Calculated properties

crystal & symmetry & case & theory & remark & result \\
\hline
Sc$_{6}$LuGaO & F-43m & - & HSE06 & - & density of states N(E) averaged over approximately E$_{F}$ ± 0.2 eV 0.299 states/eV per atom \\
BaCo$_{2}$Ge & P6$_{3}$/mmc & - & r2SCAN & - & density of states N(E) averaged over approximately E$_{F}$ ± 0.2 eV 0.320 states/eV per atom; spin polarisation in the vicinity of the Fermi level -18.15 %; maximum local spin moment 1.776 Bohr magnetons \\
Ca$_{3}$Fe$_{2}$O$_{5}$I$_{2}$ & I4/mmm & - & MACE-MPA-0 (machine-learned potential) & without LO-TO splitting & highest-frequency Γ mode without LO–TO splitting 659 cm-1 \\
IrSnTe$_{4}$ & C2/m & P2/m ordering, 0% unlike pairs & PBEsol & doubtful: the average over energy may be far from the value at the Fermi level itself, and can even change the other way & density of states N(E) averaged over approximately E$_{F}$ ± 0.4 eV 0.524 states/eV per atom \\
V$_{2}$Mn & I4/mmm & - & LDA & - & atomic volume 12 Å3/atom \\
Ru2B3 & P63/mmc & - & PET-OMat-S (machine-learned potential) & - & formation enthalpy -0.3 eV per atom \\
Cu4AuSn & C2 & - & HSE06 & - & formation enthalpy -0.1 eV per atom \\
Sn$_{4}$Pb & P-3m1 & - & r2SCAN & without LO-TO splitting & highest-frequency Γ mode without LO–TO splitting 90 cm-1 \\
Pt$_{7}$In & Fm-3m & - & MACE-MPA-0 (machine-learned potential) & - & Hill shear modulus 53.20 GPa; VRH Young's modulus 147.8 GPa; elastic stiffness constant C$_{11}$ 269.0 GPa; elastic stiffness constant C$_{12}$ 199.4 GPa; elastic stiffness constant C$_{44}$ 70.77 GPa; VRH Poisson's ratio 0.389 \\
Hf$_{2}$Sn$_{2}$S$_{7}$Se & P3m1 & - & PET-OMAD-S+D3(BJ) (machine-learned potential) & - & atomic volume 21 Å3/atom \\
C7H6P2 & P21 & - & HSE06+D3 & - & D$_{calc}$ 1.366 g/cc; mean NN distance 1.209 angstrom; a-axis length 8.205 angstrom; cell length b 5.959 angstrom; unit cell dimension c 8.450 angstrom; conventional-cell β 116.5 deg \\
Ni$_{5}$CuGa$_{4}$ & P4/mmm & -0.8% biaxial strain parallel to (001) & SOGGA & - & atomic volume 12 Å3/atom \\